Relaxed structures from a DFT study of the asymmetric 12.7° tilt grain boundary about [110], (-6 6 7)/(-7 7 5) in fcc Cu

They can include metastable forms and reference structures, such as a clean host or a free molecule. Learned potentials proposed many of the starting structures, and made any amorphous part.

A form of the boundary (Cu400), relaxed in r2SCAN:
400
Lattice="5.0567 0 0.0005 0 27.9265 -0.0196 2.5253 7.8295 32.8043" pbc="T T T"
Cu 0.632 1.097 0.054
Cu 3.16 1.097 0.054
Cu 1.896 3.287 0.161
Cu 4.425 3.287 0.162
Cu 0.632 5.473 0.278
Cu 3.161 5.473 0.278
Cu 1.896 7.671 0.455
Cu 4.425 7.671 0.455
Cu 0.632 9.881 0.693
Cu 3.16 9.881 0.693
Cu 1.896 12.076 0.914
Cu 4.425 12.076 0.914
Cu 0.632 14.248 1.067
Cu 3.16 14.248 1.067
Cu 1.896 16.425 1.211
Cu 4.425 16.425 1.211
Cu 0.632 18.631 1.431
Cu 3.16 18.631 1.431
Cu 1.896 20.841 1.662
Cu 4.424 20.841 1.662
Cu 0.632 23.031 1.832
Cu 3.16 23.031 1.832
Cu 1.896 25.211 1.931
Cu 4.424 25.211 1.931
Cu 0.632 27.4 2.029
Cu 3.16 27.4 2.029
Cu 1.896 1.67 2.139
Cu 4.425 1.67 2.138
Cu 0.632 3.863 2.257
Cu 3.16 3.863 2.257
Cu 1.896 6.048 2.377
Cu 4.425 6.048 2.377
Cu 0.632 8.251 2.563
Cu 3.16 8.251 2.563
Cu 1.896 10.47 2.829
Cu 4.425 10.47 2.829
Cu 0.632 12.65 3.065
Cu 3.16 12.65 3.065
Cu 1.896 14.811 3.195
Cu 4.425 14.811 3.195
Cu 0.632 16.992 3.312
Cu 3.16 16.992 3.312
Cu 1.896 19.22 3.548
Cu 4.425 19.22 3.548
Cu 0.632 21.429 3.796
Cu 3.16 21.429 3.796
Cu 1.896 23.598 3.95
Cu 4.424 23.598 3.95
Cu 0.632 25.776 4.015
Cu 3.16 25.776 4.015
Cu 1.896 27.976 4.105
Cu 4.424 27.976 4.105
Cu 0.632 2.257 4.221
Cu 3.16 2.257 4.221
Cu 1.896 4.447 4.357
Cu 4.425 4.447 4.357
Cu 0.632 6.62 4.466
Cu 3.16 6.62 4.466
Cu 1.896 8.832 4.652
Cu 4.425 8.832 4.652
Cu 0.632 11.067 5.002
Cu 3.16 11.067 5.002
Cu 1.896 13.195 5.247
Cu 4.425 13.195 5.247
Cu 0.632 15.36 5.301
Cu 3.16 15.36 5.301
Cu 1.896 17.563 5.379
Cu 4.425 17.563 5.379
Cu 0.632 19.822 5.674
Cu 3.16 19.822 5.674
Cu 1.896 21.962 5.985
Cu 4.425 21.962 5.985
Cu 0.632 24.147 6.061
Cu 3.16 24.147 6.061
Cu 1.896 26.352 6.087
Cu 4.424 26.352 6.087
Cu 0.632 28.593 6.169
Cu 3.16 28.593 6.169
Cu 1.896 2.86 6.316
Cu 4.425 2.86 6.316
Cu 0.632 5.007 6.486
Cu 3.16 5.007 6.486
Cu 1.896 7.178 6.537
Cu 4.425 7.178 6.537
Cu 0.632 9.413 6.72
Cu 3.16 9.413 6.72
Cu 1.896 11.504 7.381
Cu 4.425 11.504 7.381
Cu 0.632 13.729 7.382
Cu 3.16 13.729 7.382
Cu 1.896 15.953 7.372
Cu 4.425 15.953 7.372
Cu 0.632 18.179 7.392
Cu 3.16 18.179 7.392
Cu 0.632 20.975 8.049
Cu 3.16 20.976 8.049
Cu 1.896 23.245 8.148
Cu 4.424 23.245 8.148
Cu 0.632 25.487 8.141
Cu 3.16 25.487 8.142
Cu 1.896 27.725 8.126
Cu 4.424 27.725 8.126
Cu 3.16 2.07 8.308
Cu 5.689 2.07 8.308
Cu 1.896 4.192 8.573
Cu 4.425 4.192 8.573
Cu 3.16 6.354 8.59
Cu 5.689 6.354 8.59
Cu 1.896 8.518 8.557
Cu 4.425 8.518 8.557
Cu 1.896 19.119 9.231
Cu 4.425 19.119 9.231
Cu 3.16 16.786 9.385
Cu 5.689 16.786 9.385
Cu 3.16 12.325 9.532
Cu 5.689 12.324 9.532
Cu 1.896 14.544 9.45
Cu 4.425 14.544 9.45
Cu 1.896 10.244 10.144
Cu 4.425 10.244 10.144
Cu 3.16 28.466 10.096
Cu 5.688 28.466 10.096
Cu 3.16 24.063 10.238
Cu 5.689 24.063 10.238
Cu 1.896 26.271 10.178
Cu 4.424 26.271 10.177
Cu 1.896 21.845 10.255
Cu 4.425 21.845 10.255
Cu 3.16 7.917 10.559
Cu 5.689 7.917 10.559
Cu 3.16 3.367 10.66
Cu 5.689 3.367 10.66
Cu 1.896 5.636 10.663
Cu 4.424 5.636 10.663
Cu 3.16 19.896 11.145
Cu 5.689 19.896 11.145
Cu 1.896 17.682 11.327
Cu 4.425 17.682 11.328
Cu 3.161 15.441 11.47
Cu 5.689 15.44 11.47
Cu 1.896 13.228 11.616
Cu 4.425 13.228 11.616
Cu 1.896 29.483 11.875
Cu 4.424 29.483 11.875
Cu 3.16 11.114 12.068
Cu 5.689 11.114 12.068
Cu 3.16 27.222 12.172
Cu 5.689 27.222 12.172
Cu 1.896 25.007 12.296
Cu 4.425 25.007 12.297
Cu 1.896 8.923 12.422
Cu 4.425 8.923 12.422
Cu 3.16 22.818 12.412
Cu 5.689 22.818 12.412
Cu 3.16 6.624 12.651
Cu 5.689 6.624 12.651
Cu 1.896 4.366 12.803
Cu 4.425 4.366 12.803
Cu 1.896 20.785 13.026
Cu 4.425 20.785 13.026
Cu 3.161 18.6 13.283
Cu 5.689 18.6 13.283
Cu 1.896 16.393 13.453
Cu 4.425 16.393 13.453
Cu 3.161 14.194 13.641
Cu 5.689 14.194 13.641
Cu 3.16 30.352 13.721
Cu 5.689 30.352 13.721
Cu 1.896 12.062 13.999
Cu 4.425 12.062 13.999
Cu 1.896 28.208 14.1
Cu 4.425 28.208 14.1
Cu 3.16 9.905 14.346
Cu 5.689 9.905 14.345
Cu 3.161 26.003 14.308
Cu 5.689 26.003 14.308
Cu 1.896 23.822 14.489
Cu 4.425 23.822 14.489
Cu 1.896 7.676 14.579
Cu 4.425 7.676 14.579
Cu 3.161 5.44 14.823
Cu 5.689 5.44 14.823
Cu 3.161 21.736 14.925
Cu 5.689 21.736 14.925
Cu 1.897 19.572 15.228
Cu 4.425 19.572 15.228
Cu 3.161 17.371 15.424
Cu 5.689 17.371 15.424
Cu 1.896 31.329 15.512
Cu 4.425 31.329 15.512
Cu 1.896 15.176 15.626
Cu 4.425 15.176 15.626
Cu 3.161 13.03 15.948
Cu 5.689 13.03 15.948
Cu 3.16 29.225 16.042
Cu 5.689 29.225 16.042
Cu 1.896 10.906 16.309
Cu 4.425 10.906 16.309
Cu 1.896 27.021 16.279
Cu 4.425 27.021 16.279
Cu 3.161 8.712 16.53
Cu 5.689 8.712 16.53
Cu 3.161 24.827 16.5
Cu 5.689 24.827 16.5
Cu 1.897 6.508 16.767
Cu 4.425 6.508 16.767
Cu 1.897 22.703 16.861
Cu 4.425 22.703 16.861
Cu 3.161 20.558 17.184
Cu 5.689 20.557 17.184
Cu 3.161 4.404 17.297
Cu 5.689 4.405 17.297
Cu 1.896 18.362 17.386
Cu 4.425 18.362 17.386
Cu 3.161 16.161 17.582
Cu 5.689 16.161 17.582
Cu 1.896 13.997 17.885
Cu 4.425 13.997 17.885
Cu 1.896 30.293 17.986
Cu 4.425 30.293 17.986
Cu 3.161 28.057 18.231
Cu 5.689 28.057 18.231
Cu 3.16 11.911 18.321
Cu 5.689 11.911 18.321
Cu 1.896 9.73 18.502
Cu 4.425 9.73 18.502
Cu 1.897 25.828 18.464
Cu 4.425 25.828 18.464
Cu 3.161 7.525 18.709
Cu 5.689 7.525 18.709
Cu 3.161 23.671 18.81
Cu 5.689 23.671 18.81
Cu 1.897 5.381 19.088
Cu 4.425 5.381 19.088
Cu 1.896 21.539 19.168
Cu 4.425 21.539 19.168
Cu 3.161 19.34 19.356
Cu 5.689 19.341 19.356
Cu 1.896 17.133 19.527
Cu 4.425 17.133 19.527
Cu 3.161 14.948 19.783
Cu 5.689 14.948 19.783
Cu 3.161 31.367 20.006
Cu 5.689 31.367 20.006
Cu 1.897 29.109 20.159
Cu 4.425 29.109 20.159
Cu 1.896 12.915 20.397
Cu 4.425 12.915 20.398
Cu 3.161 26.81 20.388
Cu 5.689 26.81 20.388
Cu 3.161 10.726 20.513
Cu 5.689 10.726 20.513
Cu 1.897 8.511 20.638
Cu 4.425 8.511 20.638
Cu 1.897 24.619 20.742
Cu 4.425 24.619 20.742
Cu 3.161 6.25 20.934
Cu 5.689 6.25 20.934
Cu 3.161 22.505 21.193
Cu 5.689 22.505 21.193
Cu 1.897 20.293 21.34
Cu 4.425 20.292 21.34
Cu 3.161 18.051 21.482
Cu 5.689 18.051 21.482
Cu 1.897 15.837 21.665
Cu 4.425 15.837 21.665
Cu 3.161 30.097 22.146
Cu 5.689 30.097 22.146
Cu 1.897 32.366 22.149
Cu 4.425 32.366 22.149
Cu 1.897 27.816 22.251
Cu 4.425 27.816 22.251
Cu 3.161 9.462 22.632
Cu 5.689 9.462 22.632
Cu 1.896 11.67 22.571
Cu 4.425 11.67 22.571
Cu 3.161 13.888 22.554
Cu 5.689 13.888 22.554
Cu 1.897 7.267 22.713
Cu 4.425 7.267 22.713
Cu 3.161 25.489 22.666
Cu 5.689 25.489 22.666
Cu 1.897 23.409 23.277
Cu 4.425 23.409 23.277
Cu 1.896 18.947 23.424
Cu 4.425 18.947 23.424
Cu 3.161 21.189 23.359
Cu 5.689 21.189 23.359
Cu 3.161 16.614 23.578
Cu 5.689 16.614 23.578
Cu 1.897 29.379 24.22
Cu 4.425 29.379 24.22
Cu 3.161 31.541 24.236
Cu 5.689 31.541 24.236
Cu 3.161 27.215 24.252
Cu 5.689 27.215 24.252
Cu 1.897 33.663 24.501
Cu 4.425 33.663 24.501
Cu 3.161 8.008 24.683
Cu 5.689 8.008 24.683
Cu 4.425 10.246 24.668
Cu 6.954 10.246 24.668
Cu 3.161 12.488 24.662
Cu 5.69 12.488 24.662
Cu 4.425 14.758 24.761
Cu 6.954 14.758 24.761
Cu 4.425 17.554 25.417
Cu 6.953 17.554 25.417
Cu 3.161 19.78 25.438
Cu 5.689 19.78 25.438
Cu 4.425 22.004 25.427
Cu 6.953 22.004 25.427
Cu 3.161 24.229 25.428
Cu 5.689 24.229 25.428
Cu 4.425 26.32 26.09
Cu 6.953 26.32 26.09
Cu 3.161 28.555 26.273
Cu 5.689 28.555 26.273
Cu 4.425 30.726 26.324
Cu 6.953 30.726 26.324
Cu 3.161 32.873 26.493
Cu 5.689 32.873 26.493
Cu 4.425 7.14 26.64
Cu 6.953 7.14 26.64
Cu 3.161 9.381 26.723
Cu 5.689 9.381 26.723
Cu 4.425 11.586 26.748
Cu 6.953 11.586 26.748
Cu 3.161 13.771 26.824
Cu 5.689 13.771 26.824
Cu 4.425 15.911 27.136
Cu 6.953 15.911 27.136
Cu 3.161 18.17 27.43
Cu 5.689 18.17 27.43
Cu 4.425 20.373 27.509
Cu 6.953 20.373 27.509
Cu 3.161 22.538 27.562
Cu 5.689 22.538 27.562
Cu 4.425 24.666 27.808
Cu 6.953 24.666 27.807
Cu 3.161 26.901 28.157
Cu 5.689 26.901 28.157
Cu 4.425 29.113 28.344
Cu 6.953 29.113 28.344
Cu 3.161 31.286 28.453
Cu 5.689 31.286 28.453
Cu 4.425 33.476 28.588
Cu 6.953 33.476 28.588
Cu 3.161 7.757 28.704
Cu 5.689 7.757 28.704
Cu 4.425 9.957 28.794
Cu 6.953 9.957 28.794
Cu 3.161 12.135 28.86
Cu 5.689 12.135 28.86
Cu 4.425 14.304 29.014
Cu 6.953 14.304 29.014
Cu 3.161 16.513 29.261
Cu 5.689 16.513 29.261
Cu 4.425 18.741 29.498
Cu 6.953 18.741 29.498
Cu 3.161 20.922 29.615
Cu 5.689 20.922 29.615
Cu 4.425 23.083 29.745
Cu 6.953 23.083 29.745
Cu 3.161 25.263 29.981
Cu 5.689 25.263 29.981
Cu 4.425 27.482 30.247
Cu 6.953 27.482 30.247
Cu 3.161 29.685 30.433
Cu 5.689 29.685 30.433
Cu 4.425 31.87 30.552
Cu 6.953 31.87 30.552
Cu 3.161 34.063 30.671
Cu 5.689 34.063 30.671
Cu 4.425 8.333 30.78
Cu 6.953 8.333 30.78
Cu 3.161 10.522 30.879
Cu 5.689 10.522 30.879
Cu 4.425 12.702 30.978
Cu 6.953 12.702 30.978
Cu 3.161 14.892 31.148
Cu 5.689 14.892 31.148
Cu 4.425 17.102 31.378
Cu 6.953 17.102 31.378
Cu 3.161 19.308 31.599
Cu 5.689 19.308 31.599
Cu 4.425 21.485 31.743
Cu 6.953 21.485 31.743
Cu 3.161 23.657 31.895
Cu 5.689 23.657 31.895
Cu 4.425 25.852 32.116
Cu 6.953 25.852 32.116
Cu 3.161 28.062 32.354
Cu 5.689 28.062 32.354
Cu 4.425 30.26 32.532
Cu 6.953 30.26 32.532
Cu 3.161 32.446 32.648
Cu 5.689 32.446 32.648
Cu 4.425 34.636 32.755
Cu 6.953 34.636 32.755

A form of the boundary (Cu406), relaxed in r2SCAN:
406
Lattice="5.0567 0 0.0007 0 27.9265 -0.0061 -0.0045 -6.5595 33.2943" pbc="T T T"
Cu 0 13.963 0
Cu 2.528 13.963 0
Cu 1.264 16.187 0.259
Cu 3.792 16.187 0.259
Cu 0 18.388 0.476
Cu 2.528 18.388 0.476
Cu 1.264 20.578 0.649
Cu 3.793 20.578 0.649
Cu 0 22.773 0.815
Cu 2.528 22.773 0.815
Cu 1.264 24.961 0.963
Cu 3.792 24.961 0.963
Cu 0 27.128 1.044
Cu 2.528 27.128 1.044
Cu 1.264 1.361 1.08
Cu 3.793 1.361 1.08
Cu 0 3.529 1.149
Cu 2.528 3.529 1.15
Cu 1.264 5.72 1.285
Cu 3.793 5.72 1.285
Cu 0 7.922 1.45
Cu 2.529 7.922 1.45
Cu 1.264 10.123 1.642
Cu 3.793 10.123 1.642
Cu 0 12.319 1.845
Cu 2.529 12.319 1.846
Cu 1.264 14.541 2.094
Cu 3.793 14.541 2.094
Cu 0 16.775 2.377
Cu 2.528 16.775 2.378
Cu 1.264 18.963 2.607
Cu 3.792 18.963 2.607
Cu 0 21.136 2.749
Cu 2.528 21.136 2.749
Cu 1.264 23.337 2.921
Cu 3.792 23.337 2.921
Cu 0 25.529 3.092
Cu 2.528 25.529 3.092
Cu 1.264 -0.24 3.174
Cu 3.792 -0.239 3.174
Cu 0 1.919 3.194
Cu 2.528 1.919 3.194
Cu 1.264 4.094 3.244
Cu 3.792 4.094 3.245
Cu 0 6.3 3.37
Cu 2.528 6.3 3.371
Cu 1.264 8.516 3.546
Cu 3.793 8.516 3.546
Cu 0 10.71 3.762
Cu 2.528 10.71 3.763
Cu 1.264 12.887 3.938
Cu 3.793 12.887 3.938
Cu 0 15.121 4.174
Cu 2.528 15.121 4.174
Cu 1.264 17.374 4.532
Cu 3.792 17.374 4.532
Cu 0 19.508 4.763
Cu 2.528 19.507 4.762
Cu 1.264 21.687 4.829
Cu 3.792 21.687 4.83
Cu -0.001 23.909 5.033
Cu 2.528 23.909 5.033
Cu 0 0.29 5.303
Cu 2.528 0.29 5.303
Cu 1.264 2.474 5.296
Cu 3.792 2.474 5.296
Cu 0 4.683 5.319
Cu 2.528 4.683 5.319
Cu 1.264 26.045 5.268
Cu 3.792 26.045 5.267
Cu 1.264 6.926 5.441
Cu 3.792 6.926 5.441
Cu 0 9.112 5.661
Cu 2.528 9.112 5.661
Cu 1.264 11.254 5.919
Cu 3.792 11.254 5.919
Cu 0 13.44 6
Cu 2.528 13.44 6.001
Cu 1.264 15.716 6.232
Cu 3.793 15.716 6.232
Cu 0 17.825 6.884
Cu 2.529 17.826 6.883
Cu 1.264 20.065 6.868
Cu 3.793 20.065 6.868
Cu 0 22.317 6.854
Cu 2.528 22.317 6.854
Cu 0 25.033 7.345
Cu 2.528 25.033 7.346
Cu 1.264 -0.612 7.42
Cu 3.793 -0.612 7.42
Cu 0 1.62 7.402
Cu 2.528 1.62 7.403
Cu 1.264 3.834 7.364
Cu 3.792 3.834 7.364
Cu 0 6.062 7.371
Cu 2.528 6.062 7.371
Cu 1.264 8.34 7.635
Cu 3.792 8.34 7.635
Cu 0 10.437 8.008
Cu 2.528 10.438 8.008
Cu 1.264 12.597 8.032
Cu 3.793 12.597 8.032
Cu 0 14.754 8.018
Cu 2.528 14.754 8.018
Cu 1.264 23.264 8.715
Cu 3.793 23.264 8.715
Cu 0 20.93 8.888
Cu 2.528 20.93 8.888
Cu 1.264 18.688 9.005
Cu 3.792 18.688 9.005
Cu 1.264 6.747 9.344
Cu 3.793 6.748 9.344
Cu 0 4.569 9.398
Cu 2.528 4.569 9.398
Cu 0 0.178 9.524
Cu 2.529 0.177 9.525
Cu 1.264 2.384 9.468
Cu 3.793 2.384 9.467
Cu 0 16.57 9.517
Cu 2.528 16.57 9.518
Cu 1.264 25.88 9.516
Cu 3.793 25.879 9.515
Cu 1.264 14.21 9.998
Cu 3.793 14.21 9.998
Cu 1.264 9.683 10.125
Cu 3.793 9.684 10.126
Cu 0 11.932 10.097
Cu 2.528 11.932 10.097
Cu 0 24.037 10.651
Cu 2.529 24.037 10.652
Cu 1.264 21.815 10.846
Cu 3.793 21.815 10.846
Cu 0 7.757 11.116
Cu 2.528 7.757 11.116
Cu 0 19.604 11.051
Cu 2.528 19.604 11.051
Cu 1.264 5.493 11.387
Cu 3.793 5.493 11.387
Cu 0 3.285 11.504
Cu 2.529 3.285 11.505
Cu 1.264 17.467 11.453
Cu 3.793 17.467 11.453
Cu 1.264 1.083 11.609
Cu 3.793 1.083 11.609
Cu 0 -1.113 11.691
Cu 2.529 -1.113 11.693
Cu 0 15.269 11.816
Cu 2.528 15.269 11.816
Cu 1.264 12.953 12.075
Cu 3.792 12.953 12.075
Cu 0 10.717 12.254
Cu 2.528 10.717 12.254
Cu 1.264 24.869 12.55
Cu 3.793 24.869 12.55
Cu 0 22.698 12.812
Cu 2.528 22.698 12.812
Cu 1.264 8.692 12.946
Cu 3.793 8.693 12.945
Cu 1.264 20.536 13.061
Cu 3.793 20.536 13.061
Cu 0 6.504 13.285
Cu 2.529 6.504 13.285
Cu 0 18.408 13.409
Cu 2.528 18.408 13.409
Cu 1.265 4.282 13.499
Cu 3.793 4.282 13.499
Cu 0 2.085 13.658
Cu 2.529 2.085 13.658
Cu 1.264 16.237 13.724
Cu 3.793 16.237 13.724
Cu 1.264 -0.083 13.824
Cu 3.793 -0.083 13.824
Cu 0 14.008 13.98
Cu 2.528 14.007 13.98
Cu 1.264 11.778 14.251
Cu 3.792 11.778 14.251
Cu 0 -2.117 14.413
Cu 2.529 -2.117 14.413
Cu 1.264 23.648 14.747
Cu 3.793 23.648 14.747
Cu 0 9.686 14.784
Cu 2.528 9.686 14.784
Cu 0 21.498 15.047
Cu 2.528 21.498 15.047
Cu 1.264 7.525 15.19
Cu 3.792 7.525 15.19
Cu 0 5.315 15.446
Cu 2.529 5.315 15.446
Cu 1.264 19.386 15.393
Cu 3.792 19.386 15.392
Cu 1.264 3.116 15.665
Cu 3.793 3.116 15.664
Cu 0 17.226 15.664
Cu 2.528 17.226 15.664
Cu 0 0.958 15.885
Cu 2.529 0.958 15.885
Cu 1.264 15.021 15.912
Cu 3.792 15.021 15.912
Cu 0 12.813 16.184
Cu 2.528 12.813 16.185
Cu 1.264 -1.128 16.301
Cu 3.793 -1.128 16.301
Cu 1.264 10.68 16.646
Cu 3.792 10.68 16.646
Cu 0 24.643 16.64
Cu 2.528 24.643 16.64
Cu 1.264 22.488 16.991
Cu 3.792 22.488 16.991
Cu 0 8.546 17.108
Cu 2.528 8.546 17.108
Cu 1.264 6.338 17.381
Cu 3.793 6.339 17.381
Cu 0 20.402 17.408
Cu 2.528 20.402 17.408
Cu 0 4.134 17.629
Cu 2.528 4.134 17.629
Cu 1.264 18.244 17.628
Cu 3.792 18.243 17.628
Cu 0 16.045 17.846
Cu 2.528 16.045 17.847
Cu 1.264 1.974 17.9
Cu 3.792 1.974 17.9
Cu 1.264 13.835 18.103
Cu 3.792 13.835 18.103
Cu 0 -0.139 18.245
Cu 2.528 -0.139 18.246
Cu 1.264 -2.288 18.546
Cu 3.792 -2.288 18.546
Cu 0 11.674 18.509
Cu 2.528 11.674 18.509
Cu 0 23.477 18.88
Cu 2.528 23.477 18.88
Cu 1.264 9.582 19.042
Cu 3.792 9.582 19.042
Cu 0 7.352 19.312
Cu 2.528 7.352 19.312
Cu 1.264 21.443 19.469
Cu 3.792 21.443 19.469
Cu 1.264 5.122 19.568
Cu 3.792 5.122 19.568
Cu -0.001 19.275 19.634
Cu 2.528 19.275 19.634
Cu 1.264 17.078 19.794
Cu 3.792 17.078 19.793
Cu 0 2.952 19.883
Cu 2.528 2.952 19.884
Cu 0 14.856 20.007
Cu 2.528 14.856 20.008
Cu 1.264 0.824 20.232
Cu 3.792 0.824 20.232
Cu 1.264 12.667 20.347
Cu 3.792 12.667 20.347
Cu 0 -1.338 20.481
Cu 2.528 -1.338 20.481
Cu 1.264 -3.509 20.743
Cu 3.792 -3.509 20.743
Cu 0 10.643 21.038
Cu 2.528 10.643 21.039
Cu 1.264 8.406 21.217
Cu 3.792 8.406 21.217
Cu 0 6.091 21.476
Cu 2.528 6.091 21.477
Cu 0 22.473 21.601
Cu 2.528 22.472 21.6
Cu 1.264 20.277 21.684
Cu 3.792 20.277 21.684
Cu 1.264 3.893 21.84
Cu 3.792 3.893 21.84
Cu 0 18.075 21.788
Cu 2.528 18.075 21.788
Cu 1.264 15.867 21.906
Cu 3.792 15.867 21.906
Cu 0 1.756 22.242
Cu 2.528 1.756 22.242
Cu 0 13.603 22.176
Cu 2.528 13.603 22.176
Cu 1.264 -0.456 22.447
Cu 3.793 -0.456 22.447
Cu 0 -2.678 22.641
Cu 2.528 -2.678 22.641
Cu 0 9.427 23.195
Cu 2.528 9.427 23.195
Cu 1.264 11.676 23.167
Cu 3.792 11.676 23.168
Cu 1.264 7.15 23.295
Cu 3.792 7.15 23.295
Cu 1.264 -4.52 23.778
Cu 3.792 -4.52 23.777
Cu 0 4.79 23.775
Cu 2.528 4.79 23.775
Cu 1.264 18.976 23.825
Cu 3.792 18.976 23.825
Cu 0 21.182 23.768
Cu 2.528 21.182 23.768
Cu 1.264 14.612 23.949
Cu 3.792 14.612 23.948
Cu 0 16.791 23.894
Cu 2.528 16.791 23.895
Cu 1.264 2.672 24.288
Cu 3.793 2.672 24.288
Cu 0 0.43 24.404
Cu 2.528 0.43 24.405
Cu 1.264 -1.904 24.578
Cu 3.792 -1.904 24.578
Cu 0 6.606 25.274
Cu 2.528 6.606 25.275
Cu 1.264 8.762 25.261
Cu 3.792 8.762 25.261
Cu 0 10.922 25.284
Cu 2.528 10.922 25.285
Cu 1.264 13.02 25.658
Cu 3.793 13.02 25.658
Cu 0 -3.673 25.947
Cu 2.528 -3.673 25.947
Cu 0 15.298 25.922
Cu 2.528 15.298 25.922
Cu 1.264 17.526 25.929
Cu 3.793 17.526 25.929
Cu 0 19.739 25.89
Cu 2.528 19.74 25.89
Cu 1.264 21.972 25.873
Cu 3.792 21.972 25.873
Cu 0 -0.957 26.438
Cu 2.528 -0.957 26.439
Cu 1.264 1.295 26.425
Cu 3.792 1.295 26.425
Cu 0 3.535 26.408
Cu 2.528 3.534 26.41
Cu 1.264 5.644 27.061
Cu 3.792 5.644 27.061
Cu 0 7.92 27.292
Cu 2.528 7.92 27.292
Cu 1.264 10.106 27.374
Cu 3.793 10.106 27.374
Cu 0 12.248 27.631
Cu 2.529 12.248 27.632
Cu 1.264 14.434 27.852
Cu 3.793 14.434 27.852
Cu 1.264 -4.685 28.025
Cu 3.793 -4.686 28.025
Cu 0 16.677 27.973
Cu 2.528 16.677 27.973
Cu 1.264 18.886 27.997
Cu 3.793 18.886 27.997
Cu 0 21.07 27.989
Cu 2.529 21.07 27.99
Cu 0 -2.55 28.259
Cu 2.529 -2.55 28.26
Cu 1.264 -0.328 28.463
Cu 3.793 -0.328 28.463
Cu 0 1.852 28.53
Cu 2.528 1.852 28.531
Cu 1.264 3.986 28.761
Cu 3.792 3.986 28.76
Cu 0 6.239 29.118
Cu 2.528 6.239 29.119
Cu 1.264 8.473 29.354
Cu 3.792 8.473 29.354
Cu 0 10.65 29.53
Cu 2.528 10.65 29.53
Cu 1.264 12.844 29.747
Cu 3.792 12.844 29.747
Cu 0 15.059 29.922
Cu 2.528 15.059 29.922
Cu 1.264 17.266 30.048
Cu 3.793 17.265 30.048
Cu 0 19.44 30.098
Cu 2.528 19.441 30.099
Cu 1.264 21.599 30.119
Cu 3.793 21.599 30.119
Cu 0 -4.169 30.2
Cu 2.529 -4.169 30.201
Cu 1.264 -1.978 30.372
Cu 3.793 -1.978 30.372
Cu 0 0.223 30.544
Cu 2.528 0.223 30.544
Cu 1.264 2.396 30.686
Cu 3.792 2.396 30.686
Cu 0 4.585 30.915
Cu 2.528 4.585 30.915
Cu 1.264 6.819 31.199
Cu 3.792 6.819 31.199
Cu 0 9.041 31.447
Cu 2.528 9.041 31.447
Cu 1.264 11.237 31.65
Cu 3.792 11.237 31.651
Cu 0 13.438 31.843
Cu 2.528 13.438 31.843
Cu 1.264 15.64 32.007
Cu 3.792 15.64 32.007
Cu 0 17.83 32.143
Cu 2.528 17.83 32.143
Cu 0 -5.769 32.248
Cu 2.528 -5.769 32.249
Cu 1.264 19.999 32.213
Cu 3.792 19.999 32.213
Cu 1.264 -3.601 32.33
Cu 3.793 -3.601 32.33
Cu 0 -1.414 32.477
Cu 2.528 -1.414 32.478
Cu 1.264 0.781 32.643
Cu 3.793 0.781 32.643
Cu 0 2.972 32.816
Cu 2.528 2.972 32.817
Cu 1.264 5.173 33.034
Cu 3.793 5.173 33.034
